First-principles data

| crystal | symmetry | system | theory | remark | work function φ [eV] |
|---|---|---|---|---|---|
| BaZn3Ga | I4mm | (100) surface, 9.0 Å film | HSE12s | - | 3.4 |
| Ga₅YLa₄(110) surface | P4/mmm | 7.8 Å thick film | r²SCAN | - | 3.3 |
| AlAg₈(001) surface | I4/mmm | 8.1 Å thick film | HSE | - | 4.2 |
| Mo₅Ta₂(0001) surface | R-3m | 6.4 Å thick film | GGA-PBEsol | - | 4.0 |
| CuCa₂Ge₂(010) surface | C2/m | 6.5 Å thick film | GGA-PBEsol | - | 3.6 |
| AlNiPdTi(110) surface | F-43m | 12.8 Å thick film | r²SCAN | - | 4.3 |
| In₂Pd₇Ba₃(100) surface | C2/m | 4.7 Å thick film | GGA-PBEsol | - | 3.1 |
| Al₄RhRu₃(100) surface | I4/mmm | 4.2 Å thick film | HSE | - | 4.7 |
| YZnNiGe2 | I-4m2 | (100) surface, 6.0 Å film | r2SCAN+rVV10 | - | 4.2 |
| Y5NiAu4 | P4/mmm | (110) surface, 7.5 Å film | HSE | - | 3.2 |
| PtMoHf₂Si₂(110) surface | Pmc2₁ | 10.1 Å thick film | r²SCAN | - | 4.7 |
| ZnCo₂Hf₂(100) surface | Immm | 8.0 Å thick film | mBEEF | - | 4.4 |
| HfTaAu | P4/nmm | (100) surface, 10.3 Å film | r²SCAN | - | 3.9 |
| Ru₃Cr(11-20) surface | P-6m2 | 4.0 Å thick film | r²SCAN | - | 4.4 |
| AgAuHf | - | (110) slab, ca. 8 Å thick, outermost silver exchanged for mercury | DFT-LDA | - | 4.4 |
| nickel(II) telluride (NiTe) | R3m | two-dimensional structure, 1 layer thick | r2SCAN+D3(BJ) | doubtful | 4.8 |